Computed values

formula, symmetry, system, functional, remark, result
monoclinic Li₃SbO₄, #13, p-type carriers, HSE06 + spin-orbit coupling, -, maximum PF/τ at 300 K 24 ×10¹⁰ W/(m K² s); maximum PF/τ at 600 K 43 ×10¹⁰ W/(m K² s); maximum PF/τ at 900 K 47 ×10¹⁰ W/(m K² s)
orthorhombic BaHgS₂, #26, -, r2SCAN and r2SCAN+rVV10, signs depend on the cell's orientation, lattice-mediated part of the Pockels coefficient r51 4.19 pm/V; lattice-mediated part of the Pockels coefficient r13 3.69 pm/V; lattice-mediated part of the Pockels coefficient r23 -0.01 pm/V; lattice-mediated part of the Pockels coefficient r33 -1.43 pm/V; lattice-mediated part of the Pockels coefficient r42 -0.67 pm/V
tetragonal Li₂VO(SO₄)₂, #108, -, r2SCAN+U and HSE06, -, "highest thickness-shear piezoelectric coupling K² 7.3 %; maximum effective transverse piezoelectric coefficient e_31,f 0.23 C/m²; maximum energy harvesting figure of merit 1.2 GPa"
tetragonal ordered Cd₀.₅Zn₀.₅Te, #115, negative charge carriers (e⁻), r2SCAN + spin-orbit coupling, -, highest power factor normalised by the relaxation time at 600 K with a Seebeck coefficient of magnitude no less than 100 microvolts per K 3.4 ×10¹⁰ W/(m K² s); highest power factor normalised by the relaxation time at 900 K with a Seebeck coefficient of magnitude no less than 100 microvolts per K 6.7 ×10¹⁰ W/(m K² s)